Formula; Symmetry; System; Functional; Result; measured
Ni3Au2AgIn2; Amm2; -; PET-OMat-S (machine-learned potential); atomic volume 16 Å3/atom; -
HgCu3Au4; I4/mmm, No. 139; -; HSE06 hybrid DFT; wavenumber of the lowest-lying optical phonon at the Brillouin zone centre (negative if imaginary) 59.20 1/cm; -
Pt3Hf; Pm-3m, No. 221; at the lattice parameters of CrPt3; r2SCAN meta-GGA; "DOS near EF (about ±0.2 eV) 0.056 states/eV per atom; Hill-averaged shear modulus GH 164.0 GPa; Young's modulus E in the Hill approximation 429.0 GPa; elastic modulus C11 538.2 GPa; elastic modulus C12 288.6 GPa; elastic modulus C44 197.0 GPa"; -
HgTe; P63/mmc, No. 194; P = 4 GPa; revTPSS; "reflectance at 589 nm 39.33 %; refractive index n (λ = 589 nm) 3.986; absorption index k at 589 nm 1.192; refractive index n (λ = 193 nm) 1.316; absorption index k at 193 nm 1.591"; HgTe (F-43m) at ambient pressure: refractive index = 3.7
AlIn5P5As; P3m1, No. 156; -; DFT (PBEsol); formation energy -0.2 eV/atom; -
InAl2GaP3Sb; Ima2; -; DFT (PBEsol); atomic volume 24 Å3/atom; -
cubic Laves phase Co2Nb; -; -3.6% uniaxial deformation along [111], cell otherwise fixed; HSE06 hybrid DFT; computed band gap Eg 0.0 eV; unstrained Co2Nb (MgCu2 type, Fd-3m): band gap = 0 eV (a metal, no gap)
Tl3TeO3F3; R3, No. 146; -; AK13; computed minimum direct band gap 3.435 eV; -